Computed values

compound, symmetry, system, functional, separation of the neighboring tungsten atoms pulled apart most when sheared to 17.5% strain [angstrom], separation of the neighboring tungsten atoms pulled apart most when sheared to 19.2% strain [angstrom], separation of the neighboring tungsten atoms pulled apart most when sheared to 21% strain [angstrom]
cubic tungsten (W), Im-3m, "(112)[-1-11] shear test under a steady hydrostatic tensile preload of 2 GPa, otherwise free to deform, stress and strain zeroed after preloading", r²SCAN, 3.467, 3.499, 3.532